First-principles data

MACE-MPA-0 (machine-learned potential) run on IrRu5 (space group Cmmm), at 6 GPa finished: V/N = 13.9 Å³/atom
PET-OMat-S (machine-learned potential) run on Ba2Pd6GaAs (space group R-3m) finished: V/N = 22.6 Å³/atom